Calculated properties

formula & space group & system & theory & remark & result \\
\hline
InCdZr6 & #210 & periodic 2/2 multilayer & DFT-PBEsol & - & E_form -0.22 eV per atom \\
Pt4RhCo & #67 & periodic 2/2 multilayer & PBEsol+DMFT & - & largest persistent d-electron local moment in the paramagnet 1.629 μB; max. instantaneous d moment 1.951 μB \\
AgAuP2O4 & Pm & 1 + 1 superlattice & rev-vdW-DF2 & - & volume per atom 15.3 Å³ per atom \\
ZrCuSiAs-type ZnLaAsO & - & - & DFT-HSE06 & - & median of the optical transition energies 4.847 eV \\
Ti4GeC2P & P-6m2 & - & DFT (LDA) & doubtful: it includes the strain energy of another functional's geometry & E_form -1.01 eV per atom \\
PbBa8GeP2 & #123 & periodic 1/1 multilayer & SG4 & doubtful: it includes the strain energy of another functional's geometry & E_form -0.63 eV per atom \\
PdCoGe2 & #14 & periodic 2/2 multilayer & PET-OMat-S (machine-learned potential) & - & E_form -0.33 eV per atom \\
Ga2Cu2ZrHf & #164 & periodic 1/1 multilayer & MACE-MPA-0 (machine-learned potential) & - & elastic-constant Debye temperature TD 363.6 K \\
InScO3 & #161 & - & MACE-MPA-0 (machine-learned potential) & - & E_form -2.68 eV per atom \\
PtIrCaSi2 & #129 & - & DFT-r2SCAN & - & volume per atom 17.0 Å³ per atom \\
CaSrGe2O6 & #51 & periodic 2/2 multilayer & DFT-r2SCAN & - & volume per atom 10.7 Å³ per atom \\
BiRu3Ti2Sb & #160 & periodic 1/1 multilayer & DFT-HSE06 & - & calculated bandgap 1.05 eV \\